DFT results

clean InP(110) surface, surface P atom (bonded to H and 3 In; 0.4 Å below the adsorbate-free surface's top heavy atom) beside the adsorbed product of the step H2 → H* + H* (H2 dissociates at a bond to H), coverage 0.68 × 10¹⁴ cm⁻²
functional: r2SCAN ΔSCF on r2SCAN+rVV10 geometries
remark: its lab check passed, but had no case like this; the product may have lower forms
P 2p3/2 binding energy (referenced to the vacuum level of the adsorbate-free surface, calibrated to one measured line): 134.10 eV
binding energy offset of the phosphorus 2p3/2 photoemission peak from the substrate's own peak: 0.77 eV
initial-state part of BE(P 2p3/2) − BE(substrate P 2p3/2): 0.30 eV
P 2p3/2 final-state shift vs. the substrate line: 0.47 eV